Calculations on Ge–Si oxidation by HO₂⁻(aq) in SiGe modeled as the GeH₂(SiH₃)-SiH₃ cluster (1 further explicit water, etchant at 1 mol/L, multistep oxidation) with PBE0-D3(BJ)/SMD//B3LYP-D4 (remark: this method missed its lab check; with so few waters the separated reactants lie too high, so the etchant seems too reactive; ωB97M-V's barriers for Ge and SiGe are far above those from measured etch rates) yield a ΔG‡(25 °C, largest rise from reactants or any earlier minimum) of 31.0 kJ/mol and a log₁₀(k_TST/s⁻¹) per bond (25 °C, [etchant] = 1 M) of 7.4.
Calculations on the reaction RuO4 → RuO4 (which only trades O with the surface, and is left with no bond to it) on amorphous SiO2 with 4.1 Si-CH3 per nm² (1.45 nm² cell) with ωB97M-V//r²SCAN+rVV10 (remark: not checked against measurements; a product has no bond to the surface, and might desorb; may include the release of crowding strain; one patch of a glass that a learned potential made; other bonds change too; the slab may have a lower form) yield a reaction energy from the separated reactants to the adsorbed products of -0.33 eV.
Calculations on a vacuum-separated ZrO₂ (111) slab containing 5 cation planes and constructed from the non-centrosymmetric orthorhombic structure (space group Pca2_1) (bulk polarization along c, 1×2 supercell, F⁻ bound to the positive termination and F in place of O on the negative one, 3 of each per 92 Å² cell) with r²SCAN+rVV10 (remark: not checked against measurements) yield an average bond length of 4-fold coordinated O at the positive polar surface of 2.19 Å and a mean Bader charge of 4-coordinate oxygen at the positively polarised face of -1.34 e.
With RPBE ΔSCF on r²SCAN+rVV10 geometries, we obtain for an N atom (bonded to 3 C and Al) of intact adsorbed AlH3(NMe3) on clean NiAl(110) surface (θ = 1.08 nm⁻²) (remark: not checked against measurements; the hole is probably overscreened in this small cell) a core-level N 1s binding-energy shift (relative to N bonded to 3 C and Al in gaseous AlH3(NMe3), after adding the adsorbate-free surface's work function) of -0.39 eV.